DFT results

crystal	space group	system	theory	remark	surface energy [J/m2]	measured
trigonal SiC	P3m1	(11-20) face, slab thickness = 6.2 Å	PET-MAD-S 1.6 (machine-learned potential)	-	2.83	SiC (phase not stated): mean surface energy 2.8 J/m² (ceramic)
rhombohedral PbCdTe$_2$	R-3m	(10-10) face, slab thickness = 3.9 Å	GGA-PBEsol	doubtful: it includes the strain energy of another functional's geometry	0.40	-
tetragonal YCo$_2$Ge$_2$	I4/mmm	(100) face, slab thickness = 5.9 Å	r2SCAN+rVV10	doubtful: it includes the strain energy of another functional's geometry	2.24	-
B1 HfC	-	(110) face, slab thickness = 9.7 Å	DFT-LDA	-	4.09	HfC (phase not stated): mean surface energy 2.13 J/m² (1723 K, multiphase equilibrium)
Hf4CP4	I4/mmm	(100) surface, 4.5 Å film	GGA-PBE	doubtful: it includes the strain energy of another functional's geometry	0.77	-
rhombohedral SnPbGe$_2$	R3m	(11-20) face, slab thickness = 4.5 Å	PBE+D3(BJ)	doubtful: it includes the strain energy of another functional's geometry	0.59	-
orthorhombic Al$_2$Cu	Pmmm	(110) face, slab thickness = 4.3 Å	AM05	doubtful: it includes the strain energy of another functional's geometry	1.23	-
zinc-blende GaAs	F-43m	(110) surface, 6.0 Å film	GGA-PBEsol	-	0.73	surface energy 0.86 J/m² (zinc-blende, (110) face)
orthorhombic MnCoSi	Pnma	(010) face, slab thickness = 7.1 Å	PET-OMat-S (machine-learned potential)	-	2.44	-
rhombohedral GaBAsSb	R3m	(11-20) face, slab thickness = 7.7 Å	PET-MAD-S 1.6 (machine-learned potential)	-	0.82	-
monoclinic SrZn$_2$N$_2$	P2/m	(110) face, slab thickness = 5.1 Å	vdW-DF	doubtful: it includes the strain energy of another functional's geometry	0.41	-
cubic CuAu$_3$	Pm-3m	(111) face, slab thickness = 9.2 Å	GGA-PBEsol	-	1.11	-
zincblende AlP	-	(110) face, slab thickness = 3.9 Å	MACE-MPA-0 (machine-learned potential)	-	0.75	-
monoclinic CuTe$_2$Br	P2$_1$/c	(010) face, slab thickness = 4.8 Å	MACE-MPA-0 (machine-learned potential)	-	0.15	-
D022 TiAl3	I4/mmm	(100) surface, 3.8 Å film	PET-OMAD-S (machine-learned potential)	-	1.83	-
akimotoite (MgSiO$_3$)	R-3	(0001) face, slab thickness = 9.2 Å	r²SCAN	doubtful: it includes the strain energy of another functional's geometry	1.17	-
monoclinic NaHfGa$_8$	C2/m	(010) face, slab thickness = 4.5 Å	GGA-PBE	doubtful: it includes the strain energy of another functional's geometry	0.51	-
orthorhombic PtPd$_3$Ni$_2$Si$_3$	Amm2	(010) face, slab thickness = 10.6 Å	MACE-MPA-0 (machine-learned potential)	-	1.70	-
tetragonal Mo$_3$MnAl$_2$	P4mm	(110) face, slab thickness = 4.4 Å	MACE-MPA-0 (machine-learned potential)	-	2.03	-
rocksalt ScN	Fm-3m	(110) face, slab thickness = 4.7 Å	revPBE	doubtful: it includes the strain energy of another functional's geometry	2.96	-
tetragonal GeTiO$_4$	P-42$_1$m	(100) face, slab thickness = 9.1 Å	r²SCAN	-	1.01	-
rhombohedral Ti$_2$Pt$_2$GeSi	R3m	(11-20) face, slab thickness = 6.2 Å	GGA-PBEsol	-	2.23	-
tetragonal Co$_2$NiAl	I4/mmm	(100) face, slab thickness = 7.0 Å	GGA-PBEsol	-	2.55	-
AlN	F-43m	(110) surface, 9.3 Å film	LAK	doubtful: it includes the strain energy of another functional's geometry	2.49	-
trigonal Cd$_2$ZnSTe$_2$	P3m1	(11-20) face, slab thickness = 8.6 Å	GGA-PBE	doubtful: it includes the strain energy of another functional's geometry	0.18	-
trigonal ScGaAlN$_3$	P3m1	(11-20) face, slab thickness = 9.7 Å	GGA-PBE	doubtful: it includes the strain energy of another functional's geometry	1.46	-
PtGe2	Pnnm	(010) surface, 12.4 Å film	GGA-PBEsol	-	1.30	-
quartz-type GeO$_2$	-	(0001) face, slab thickness = 7.6 Å	PBE+D3(BJ)	doubtful: it includes the strain energy of another functional's geometry	1.04	-
monoclinic Ge$_5$SSe$_2$Te$_2$	Cm	(010) face, slab thickness = 4.0 Å	MACE-MPA-0 (machine-learned potential)	-	0.13	-
cubic Li$_2$O	Fm-3m	(111) face, slab thickness = 21.4 Å	PBE+D3	doubtful: it includes the strain energy of another functional's geometry	1.06	-
KSbS2	C2/c	(001) surface, 11.7 Å film	r²SCAN	-	0.16	-
rhombohedral CdZnSeTe	R3m	(11-20) face, slab thickness = 10.5 Å	DFT-LDA	-	0.27	-